{"formula": "Ba₂IrO₄", "sg": "#139", "xc": "hybrid DFT (HSE06)", "remark": "without LO-TO splitting", "ω_max(Γ) [cm^-1]": 585}
{"formula": "CdF₄In₂", "sg": "#139", "xc": "r2SCAN+rVV10", "remark": "without LO-TO splitting", "ω_max(Γ) [cm^-1]": 369}
{"formula": "BaCo₂N₂Pd₂Sr₃", "sg": "#69", "case": "(010) plane strained biaxially by +1%", "xc": "PET-MAD-S 1.6 (machine-learned potential)", "remark": "without LO-TO splitting", "ω_max(Γ) [cm^-1]": 800}
{"formula": "O₂S₂Sb₄SeTe", "sg": "#8", "case": "[010] axis strained by +2%, remaining dimensions unchanged", "xc": "r2SCAN+D3(BJ)", "remark": "without LO-TO splitting", "ω_max(Γ) [cm^-1]": 587}
{"formula": "Zn2LaS3", "sg": "P-3m1", "xc": "DFT (PBEsol)", "remark": "without LO-TO splitting", "ω_max(Γ) [cm^-1]": 295}
{"formula": "orthorhombic nickel germanide", "sg": "#62", "xc": "hybrid DFT (HSE06)", "remark": "without LO-TO splitting", "ω_max(Γ) [cm^-1]": 277}
{"formula": "Bi₆Ca₄O₁₃", "sg": "#38", "xc": "DFT (r2SCAN)", "remark": "without LO-TO splitting", "ω_max(Γ) [cm^-1]": 670}
{"formula": "Hg2Zn3S2Te3", "sg": "Imm2", "case": "-2% uniaxial strain along [100]", "xc": "PET-MAD-S 1.6 (machine-learned potential)", "remark": "without LO-TO splitting", "ω_max(Γ) [cm^-1]": 277}
{"formula": "cesium tetrafluoroaluminate", "sg": "#123", "case": "at the lattice parameters of RbAlF₄", "xc": "BEEF-vdW", "remark": "without LO-TO splitting", "ω_max(Γ) [cm^-1]": 676}
{"formula": "Au₂Si₅Sr₂Zn", "sg": "#38", "case": "+0.5% uniaxial deformation along [100]", "xc": "DFT (PBEsol)", "remark": "without LO-TO splitting", "ω_max(Γ) [cm^-1]": 350}
{"formula": "AuAlS2", "sg": "Ibam", "xc": "r2SCAN+D3(BJ)", "remark": "without LO-TO splitting", "ω_max(Γ) [cm^-1]": 510}
{"formula": "AuCa₂CuP₂", "sg": "#187", "xc": "DFT (r2SCAN)", "remark": "without LO-TO splitting", "ω_max(Γ) [cm^-1]": 289}
{"formula": "Cl₄SeTe₃Zr₂", "sg": "#8", "case": "+1.5% shear deformation between [100] and [010]", "xc": "DFT (PBEsol)", "remark": "doubtful: it relaxed to a cell whose proportions differ from the given one's by over 8%; without LO-TO splitting", "ω_max(Γ) [cm^-1]": 279}
{"formula": "FeO₃Pb", "sg": "#221", "xc": "HSE12", "remark": "without LO-TO splitting", "ω_max(Γ) [cm^-1]": 479}
{"formula": "Ba₃Lu₂O₇", "sg": "#139", "xc": "DFT (r2SCAN)", "remark": "without LO-TO splitting", "ω_max(Γ) [cm^-1]": 537}
{"formula": "BaLuCuSe3", "sg": "Cmcm", "xc": "SG4", "remark": "without LO-TO splitting", "ω_max(Γ) [cm^-1]": 192}
{"formula": "MoReS₃Te", "sg": "#156", "case": "at 3 GPa", "xc": "r2SCAN+D3(BJ)", "remark": "without LO-TO splitting", "ω_max(Γ) [cm^-1]": 467}
{"formula": "B2 AuMg", "sg": "#221", "case": "(001) plane strained biaxially by +1.5%", "xc": "hybrid DFT (HSE06)", "remark": "doubtful: the k-mesh, or the interpolation on it, may be too coarse; without LO-TO splitting", "ω_max(Γ) [cm^-1]": 190}
{"formula": "As₂Ga₂InN", "sg": "#44", "case": "+3.38% shear deformation between [100] and [001]", "xc": "DFT (PBEsol)", "remark": "without LO-TO splitting", "ω_max(Γ) [cm^-1]": 435}
{"formula": "CdCo₂Pt₈Zn", "sg": "#139", "case": "at 15 GPa", "xc": "DFT (PBEsol)", "remark": "without LO-TO splitting", "ω_max(Γ) [cm^-1]": 281}
{"formula": "CdCs₂GeS₄", "sg": "#82", "xc": "hybrid DFT (HSE06)", "remark": "without LO-TO splitting", "ω_max(Γ) [cm^-1]": 380}
{"formula": "Mg₂SSe₃Zn₂", "sg": "#156", "xc": "DFT (r2SCAN)", "remark": "without LO-TO splitting", "ω_max(Γ) [cm^-1]": 372}
{"formula": "Rb2TeCl4I2", "sg": "I4/m", "xc": "DFT (PBEsol)", "remark": "without LO-TO splitting", "ω_max(Γ) [cm^-1]": 258}
{"formula": "B2 CuPd", "sg": "#221", "case": "(111) in-plane biaxial strain of -1.5%, no out-of-plane cell relaxation", "xc": "DFT (PBEsol)", "remark": "without LO-TO splitting", "ω_max(Γ) [cm^-1]": 243}
{"formula": "Au₄In₇Sn", "sg": "#215", "xc": "PET-OMAD-S (machine-learned potential)", "remark": "without LO-TO splitting", "ω_max(Γ) [cm^-1]": 148}
{"formula": "HfNZr₂", "sg": "#5", "case": "-0.5% uniaxial deformation along [100]", "xc": "MACE-MPA-0 (machine-learned potential)", "remark": "without LO-TO splitting", "ω_max(Γ) [cm^-1]": 479}
{"formula": "stannite Cu₂HgS₄Sn", "case": "-0.8% uniaxial deformation along [100]", "xc": "DFT (PBEsol)", "remark": "without LO-TO splitting", "ω_max(Γ) [cm^-1]": 338}
{"formula": "AgAlCuIr", "sg": "#216", "case": "at the lattice parameters of IrPdCuAl", "xc": "SOGGA11", "remark": "without LO-TO splitting", "ω_max(Γ) [cm^-1]": 287}
{"formula": "Cu₂InRh", "sg": "#123", "case": "-1.2% uniaxial deformation along [001]", "xc": "DFT (PBEsol)", "remark": "without LO-TO splitting", "ω_max(Γ) [cm^-1]": 230}
{"formula": "As₂Cr₃O₂Sr₂", "sg": "#119", "case": "at 12 GPa", "xc": "DFT (PBEsol)", "remark": "without LO-TO splitting", "ω_max(Γ) [cm^-1]": 563}
{"formula": "CNRu₂Ti₂", "sg": "#44", "xc": "DFT (PBEsol)", "remark": "without LO-TO splitting", "ω_max(Γ) [cm^-1]": 711}
{"formula": "BaC₄CaN₄S₄", "sg": "#5", "xc": "hybrid DFT (HSE06)", "remark": "without LO-TO splitting", "ω_max(Γ) [cm^-1]": 2145}